Calculated properties

According to HSE06 on r2SCAN geometries, an O atom (bonded to 3 Ga and 1 Zn; 3.69 Å from the defect) at interstitial H (charge -1; as H on metal; nearest metals Zn at 1.6 Å, Zn at 1.7 Å, In at 3.2 Å, In at 3.4 Å and Zn at 3.4 Å) in a-InGaZnO₄ (low density, 5.53 g/cc) (remark: such values missed their lab check; a learned potential made the glass; usually not the lowest form at this charge) has a ¹⁷O quadrupole coupling constant (C_Q) of 4.04 MHz.